Calculated properties

AlCo [Pnma]
functional: HISS
atomic volume: 11.3 Å3/atom